| crystal | symmetry | case | theory | remark | result |
|---|---|---|---|---|---|
| Cl on O's site in amorphous Ga2O3 | - | at an O site originally bonded to Ga at 1.81 Å, Ga at 1.87 Å, Ga at 1.92 Å | DD-PBE0 | a learned potential made the glass; not checked against measurements; one site in one model | Fermi level, counted upwards from the conduction band minimum, at which the ion takes two electrons and parts into a neutral O vacancy and a distant ion (charge +1) -1.19 eV |
| Si vacancy defect near the (001) Si/Si₂N₂O interface | - | 3.5 Å on the silicon side of interface no. 1 | r²SCAN | one site in one model; a nearby site is lower; a lower state of another sort isn't counted; a broken-symmetry spin state; the same calculation in HSE06 missed its lab check | Fermi energy relative to the Si VBM at which charge states 0 and -1 are equally stable 0.53 eV |
| monoclinic hafnium(IV) oxide | P2₁/c, #14 | Lu replacing Hf neighboring Lu replacing Hf (Lu_Hf–Lu_Hf), overall spin moment 1 μB when the defect charge is +1, 0 μB when it is 0 | r²SCAN + one-dimensional multiphonon theory with HSE06 coupling | one charge would lose its carrier to a band; the host also self-traps holes; from an extrapolated curve; such values missed their lab check badly, and real capture can be far faster | σp(T = 300 K) for direct multiphonon capture of a hole at a defect of charge 0 2e-17 cm² |
| alpha-aluminum(III) oxide | R-3c, #167 | Be replacing Al (Be_Al), charge +1, spin 1, about C1 symmetry, nucleus: Al with 6 O at 1.83 to 1.99 Å, 1.87 Å from the atom with the most spin | HSE | the isotropic part lacks core polarization | smallest-magnitude principal value of the ²⁷Al hyperfine tensor -12.1 MHz; principal ²⁷Al hyperfine coupling of second-largest magnitude -13.8 MHz; largest-magnitude principal component of A(²⁷Al) -14.4 MHz |
| unfunctionalized RuO₂(110) | - | ordered monolayer of the carboxylic acid C19H38O2 (R-COOH → RCOO* + H*, R = octadecyl, H* on a surface anion), 2-molecule cell, 5.1 molecules/nm² | r²SCAN+rVV10 on rev-vdW-DF2 geometries | not checked against measurements; r2SCAN+rVV10's magnetism here may be an artefact; not every molecule is bonded to the surface; protons moved, so the layer isn't quite the equation's product; without spin, though the layer may be magnetic | grafting energy per molecule from the vapour onto the ungrafted surface (favourable when negative) -3.35 eV |
| diffusion of W along the Σ3 (112) symmetric tilt grain boundary with a [1-10] tilt axis in bcc Mo | - | - | r²SCAN | this method missed its lab check | segregation energy referenced to the solute's lowest-energy site in bulk Mo (negative values favor segregation) 0.01 eV |
| individual Rh atom on the (100) surface of W | - | - | r²SCAN+rVV10 | this method missed its lab check on barriers; the slab's magnetism may be an artefact | lowest hopping diffusion barrier 1.007 eV; Ed (hopping, second easiest direction) 1.160 eV; surface exchange barrier 1.519 eV |
| Si-substituted GaAlAs₂ (P-4m2, 6.25% of Al atoms replaced, dopant density 6.8×10²⁰ cm⁻³) | - | ordered alloy, periodically repeated neutral dopants, lattice constants fixed at the undoped r2SCAN values, no SOC | TASK on r²SCAN geometries | the same calculation in HSE06 missed its lab check | m*_opt ∥ c (undoped host, rigid bands, same n) 0.379 m0; optical effective mass perpendicular to the c axis (undoped host, rigid bands, same electron concentration) 0.320 m0 |
| the reaction Al(Me-amd)Cl* → AlCl* + Me-amd* on Al-terminated Ni2Al3(10-11) | - | Me-amd: N,N'-dimethylacetamidinate | r²SCAN+rVV10//rev-vdW-DF2 | this method puts whole depositions too far uphill | reaction energy at infinite separation of the adsorbed species 0.09 eV |
| Si vacancy close to the SiO₂/strained Si₀.₇₅Ge₀.₂₅(110) interface (in-plane lattice constant of Si) | - | 8.5 Å deep in Si₀.₇₅Ge₀.₂₅ from interface 2, site coordinated by 1 Ge and 3 Si | HSE | one site in one model | net magnetic moment (spin only) in charge state -1 1 μB; shortest Si-Ge distance across the vacancy in charge state -1 2.74 Å; Hirshfeld spin moment of the Si atom carrying the most spin, charge state -1 0.24 μB |
| W_Hf defect near the amorphous HfO₂/1L WSe₂ interface | - | 1.8 Å deep in the a-HfO₂ layer measured from interface 1, bonded to 5 O | r²SCAN+rVV10 | one site in one model; a metastable level in HSE06; includes a wider rearrangement of the stack; not converged with the cell's size; the same calculation in HSE06 missed its lab check | thermodynamic charge transition level ε(0/-1) relative to the valence band maximum of monolayer WSe₂ 1.31 eV |
| HfZrO4 | Pc | La on Hf's site next to a vacancy of O, polar orthorhombic phase, Hf and Zr in alternate (001) planes, charge +2, spin 1/2, on the O site with 2 Hf and 1 Zr at a mean 2.11 Å, about C1 symmetry, nucleus: La with 8 O at 2.28 to 3.24 Å, part of the defect, 4.7 Å from the atom with the most spin | PBEsol on HSE06 geometries | the defect's images may have set the spin's place; the isotropic part lacks core polarization | ¹³⁹La isotropic hyperfine coupling constant 25.4 MHz; lanthanum-139 axial hyperfine parameter b (with A∥ = a + 2b) 22.7 MHz |